Calculated properties

crystal & case & functional & remark & optical permittivity along a & optical permittivity along b & optical permittivity along c \\
\hline
perovskite BaZrO$_{3}$ with 1 Zr replaced by Zn and 2 Ba by La in a supercell of 8 formula units & minimum-energy configuration among those sampled, fully optimized, P1 symmetry, a ≤ b ≤ c in pseudocubic notation & DFT (PBEsol) & the same calculation in PBEsol on the r2SCAN+rVV10 structure missed its lab check & 4.96 & 5.02 & 4.99 \\
anatase TiO2 with 2 La for Ti and 1 W for Ti in 16 formula units & lowest arrangement found, stress-free, space group P1, the ideal anatase cell's axes a ≤ b & PBEsol on r²SCAN+rVV10 geometries & this method missed its lab check & 6.17 & 6.01 & 5.57 \\
rock-salt MgO supercell with 8 of its 16 Mg atoms replaced by Zn & space group P1, single quasi-random configuration, relaxed stress-free cell, referred to pseudocubic axes a ≤ b ≤ c & PBEsol on r²SCAN+rVV10 geometries & this method missed its lab check & 4.12 & 4.12 & 4.12 \\
anatase TiO$_{2}$ co-doped with 1 Pb and 2 Ta on Ti sites per 16 formula units & most stable configuration found, fully relaxed cell, P1 symmetry, ideal anatase axes with a ≤ b & PBEsol on r²SCAN+rVV10 geometries & this method missed its lab check & 6.29 & 6.37 & 5.76 \\
(In, Cl) co-doped rutile TiO$_{2}$ with 1 In replacing Ti and 1 Cl replacing O in 16 formula units & lowest-energy configuration found, relaxed to zero stress, space group Cm, parent rutile axes with a ≤ b & DFT (PBEsol) & the same calculation in PBEsol on the r2SCAN+rVV10 structure missed its lab check; the rutile cell can't hold a distortion that may lower it & 6.62 & 6.54 & 8.02 \\
anatase-type TiO$_{2}$ with 4 substitutional V and 1 vacancy, all on the Ti sublattice, per 12-formula-unit cell & most stable configuration found, fully relaxed cell, P1 symmetry, ideal anatase axes with a ≤ b & DFT-LDA & the same calculation in PBEsol on the r2SCAN+rVV10 structure missed its lab check & 7.14 & 6.98 & 6.38 \\